First-principles data

rev-vdW-DF2 run on ordered Mo0.5W0.5Se2, 2D sheet finished: E_vac − E_CBM = 3.9 eV